Al3Hf (I4/mmm, no. 139) (D0_22 structure, 0.2 at.% excess Al) was studied in RPBE + dilute-defect thermodynamics (remark: the same calculation in r2SCAN missed its lab check on diffusion in compounds; a lower path may exist), where its effective activation energy at 300 °C of diffusion by the divacancy, formation plus migration (along c) equals 4.62 eV and its effective activation energy at 300 °C of diffusion by the Hf interstitial, formation plus migration (along c) equals 5.86 eV.